Calculated properties

Formula; Space group; Theory; Remark; Magnetic moment [μB per atom]
manganese monochloride; No. 166; r2SCAN+U+rVV10; -; 0.0
Cs3SeI; No. 62; r2SCAN+rVV10; -; 0.0
Gd2Al; No. 62; DFT-r2SCAN; -; 5.1
ScZrPt2In; No. 136; DFT-r2SCAN; -; 0.0
Ba2Ag2NiO2S2; No. 139; DFT-r2SCAN; -; 0.0
Li2WS4; I-42m; DFT-r2SCAN; -; 0.0
Cr2Se2BrCl; Pmm2; r2SCAN+rVV10; the magnetic order is undecided; 1.0
Sn2OF5; No. 12; DFT-r2SCAN; -; 0.0
RbTaWO6; No. 46; DFT-r2SCAN; -; 0.0
Ca2GeSiN4; No. 61; DFT-r2SCAN; -; 0.0
ZrMn2Pt3Sb3; No. 44; DFT-r2SCAN; -; 1.0
Sr2Mn2O5; No. 40; r2SCAN+U; -; 0.0
Sr2FeOsO6; No. 225; DFT-r2SCAN; -; 0.0
Na6Mn2Cl11; No. 2; r2SCAN+U; -; 0.0
aluminum oxychloride; No. 87; DFT-r2SCAN; -; 0.0
Na4PtCrSe4; No. 4; DFT-PBE; -; 0.0
Re2Ni2Os; No. 40; DFT-r2SCAN; -; 0.0
Na2Ti3O7; P21/m; r2SCAN+rVV10; -; 0.0
LiH2PO4; P21; DFT-r2SCAN; -; 0.0
MnCr2TiS6; No. 162; r2SCAN+rVV10; -; 0.0
Fe4Rh3Pd; No. 229; DFT-r2SCAN; -; 2.1
LiLuMo2O8; No. 82; DFT-r2SCAN; -; 0.0
Pr10Si6O20(CN2)N4; No. 1; DFT-r2SCAN; 4f moments left out; 0.0
CdIn2Cl4; I4/mmm; r2SCAN+rVV10; -; 0.0
AuCrS2; R-3m; DFT-r2SCAN; -; 0.0
Th2MnAl4; Cmcm; DFT-r2SCAN; -; 0.0
Sr2CrZn2As2O2; No. 139; DFT-r2SCAN; -; 0.0
NiFeF7; P-1; DFT-r2SCAN; -; 0.0
LiCo3CrO5; No. 5; r2SCAN+U; -; 0.9
BaCaTi2O5; P4/mmm; r2SCAN+U; the magnetic order is undecided; 0.0
FrMnF3; R-3m; r2SCAN+U; -; 0.0
MgBeS2; No. 156; r2SCANh; -; 0.0